DFT results

Mn2Fe3In3 (space group Pmmm); DFT (PBEsol) (remark: doubtful: it relaxed to a cell whose proportions differ from the given one's by over 8%); formation energy from the elements: 0.23 eV/atom
Nb5W4 (space group I4/mmm); PET-OMAD-S (machine-learned potential); formation energy from the elements: -0.03 eV/atom
Sc2STe2 (space group Cm, no. 8); rev-vdW-DF2; formation energy from the elements: -1.32 eV/atom
TaMoFe4 (space group P-3m1, no. 164); r2SCAN meta-GGA; formation energy from the elements: 0.03 eV/atom
Sr2CaB6O12 (space group R-3, no. 148); MACE-MPA-0 (machine-learned potential); formation energy from the elements: -2.87 eV/atom
Zn4Ga2N (space group I41/amd); mBEEF (remark: doubtful: it includes the strain energy of another functional's geometry); formation energy from the elements: 0.23 eV/atom
MnFe3Al4 (space group P4/mmm, no. 123); optPBE-vdW; formation energy from the elements: -0.33 eV/atom
ZnGe3C2 (space group P3m1, no. 156); RPA@r²SCAN; formation energy from the elements: 0.80 eV/atom
NaCuS (space group Cmcm, no. 63); r2SCAN meta-GGA (remark: doubtful: it includes the strain energy of another functional's geometry); formation energy from the elements: -0.81 eV/atom
CsTlRuBr6 (space group F-43m); r2SCAN meta-GGA; formation energy from the elements: -1.06 eV/atom
Hf6RuTeSe (space group P-6); DFT (PBEsol); formation energy from the elements: -0.59 eV/atom
Zr2RhCo (space group R-3m, no. 166); r2SCAN meta-GGA; formation energy from the elements: -0.55 eV/atom
Sc2SbS (space group R-3m); DFT (PBEsol); formation energy from the elements: -1.46 eV/atom
VAl12 (space group Im-3, no. 204); PET-OMat-S (machine-learned potential); formation energy from the elements: -0.09 eV/atom
YIrAl (space group P-62m, no. 189); r2SCAN meta-GGA (remark: doubtful: it includes the strain energy of another functional's geometry); formation energy from the elements: -1.00 eV/atom
TaMoSi3C5 (space group P3m1, no. 156); HSE06 hybrid DFT (remark: doubtful: it includes the strain energy of another functional's geometry); formation energy from the elements: 0.03 eV/atom
ZnSc2GeN4 (space group I-42m); DFT (PBEsol); formation energy from the elements: -0.97 eV/atom
TaCoAl5 (space group P4/mmm, no. 123); DFT (PBEsol); formation energy from the elements: -0.31 eV/atom
Li2BeSiTe4 (space group P1, no. 1); HSE06 hybrid DFT (remark: doubtful: it includes the strain energy of another functional's geometry); formation energy from the elements: -0.50 eV/atom
Cs2UCl6 (space group P-3m1); PET-OMat-S (machine-learned potential); formation energy from the elements: -2.14 eV/atom; vs experimental value: formation enthalpy = -2.297 eV/atom (298 K, solution calorimetry)
1:2 ordered perovskite barium magnesium tantalate; DFT (PBEsol); formation energy from the elements: -3.11 eV/atom
Ge3AsO4F3 (space group P1, no. 1); DFT (PBEsol); formation energy from the elements: -1.58 eV/atom
Ag4TeO5 (space group I4); DFT (PBEsol); formation energy from the elements: -0.36 eV/atom
SrPbCuO2F2 (space group Cmcm, no. 63); DFT (PBEsol); formation energy from the elements: -2.05 eV/atom
HfPtO4 (space group Cmmm, no. 65), relaxed from P2/m; MS-PBEl (remark: doubtful: it includes the strain energy of another functional's geometry); formation energy from the elements: -1.90 eV/atom
HgAlNO (space group Pmma, no. 51); LAK (remark: doubtful: it includes the strain energy of another functional's geometry); formation energy from the elements: -1.13 eV/atom
ZrTiN2 (space group P3m1, no. 156); WC (remark: doubtful: it includes the strain energy of another functional's geometry); formation energy from the elements: -1.87 eV/atom
zinc aluminate (space group P-42m, no. 111); HSE06 hybrid DFT (remark: doubtful: it includes the strain energy of another functional's geometry); formation energy from the elements: -2.60 eV/atom; vs experimental value: ZnAl2O4 (gahnite, Fd-3m): formation enthalpy = -493.6 kcal/mol (298 K)
K2Rb2TeSe (space group Imma, no. 74); vdW-DF (remark: doubtful: it includes the strain energy of another functional's geometry); formation energy from the elements: -1.24 eV/atom
Ba2LaAcO4Cl2 (space group Amm2, no. 38); HSE06 hybrid DFT; formation energy from the elements: -3.08 eV/atom
HfZr2S3Se3 (space group R3); rev-vdW-DF2; formation energy from the elements: -1.54 eV/atom
BaSrAgSb (space group F-43m, no. 216); DFT (PBEsol); formation energy from the elements: -0.70 eV/atom